First-principles data

We ran PBE+D4 on AuCu2I3 (No. 156) (-2.4% uniaxial strain along [11-20]) and found that its electron effective mass is 0.10 electron masses.

We ran PBE+rVV10L on I2InNaO6 (No. 7) (remark: doubtful: the cell's symmetry or starting geometry may have kept it from a lower structure) and found that its electron effective mass is 1.11 electron masses.

We ran r²SCAN on ZrHfO4 (P21/c) (remark: doubtful) and found that its electron effective mass is 0.82 electron masses.

We ran GGA-PBE on O6PbSr2Ti (No. 87) and found that its electron effective mass is 0.39 electron masses.

When LaLuO3 (R-3c) is calculated with GGA-PBE (remark: doubtful), the electron effective mass is 0.64 electron masses.

When ordered AlAs0.75Sb0.25 (No. 38) is calculated with vdW-DF-C09, the electron effective mass is 0.15 electron masses.

We ran GGA-PBEsol on α-Si3N4 (P31c) (+0.5% biaxial strain in the (0001) plane) and found that its electron effective mass is 0.71 electron masses. Experimentally, Si3N4 (amorphous) has an electron mass of 0.5 m_e (film, approximate value).

When TiSnS4 (P3m1) (at 1.5 GPa) is calculated with GLLB-SC, the electron effective mass is 0.73 electron masses.

We ran vdW-DF-C09 on ordered Mg0.25Cd0.5Zn0.25S (No. 8) (on the lattice of MgCd2ZnSe4) and found that its electron effective mass is 0.14 electron masses.

We ran GLLB-SC on ordered GaSe0.5S0.5 (No. 187) (-1% uniaxial strain along [1-100]) and found that its electron effective mass is 0.20 electron masses.

When BiNaS2 (No. 166) is calculated with PW91, the electron effective mass is 0.25 electron masses.

When SrHfSi3O9 (P-6c2) is calculated with r²SCAN, the electron effective mass is 0.52 electron masses.